First-principles data

LuZrNO2 (Imma); DFT (r2SCAN); conduction-band effective mass 0.42 m0
FeSi2 (Cmce), +3% biaxial strain in the (100) plane, other dimensions held; GLLB-SC; conduction-band effective mass 4.23 m0
MgHg2ZnSe4 (Ama2); DFT-PBEsol (remark: doubtful: the gap is so narrow that the bands may be inverted); conduction-band effective mass 0.04 m0
MgHg2Zn3Te6 (Pmm2); PBEsol+D3; conduction-band effective mass 0.06 m0
C4Si (R3m), -1.2% uniaxial strain along [0001]; DFT (r2SCAN); conduction-band effective mass 0.43 m0
Ca2NbBiO6 (R3); DFT-PBEsol; conduction-band effective mass 1.73 m0
C2ZnN2Se2 (P21/c); HSE06+D3(BJ); conduction-band effective mass 1.16 m0
CO2 phase III; GLLB-SC; conduction-band effective mass 0.76 m0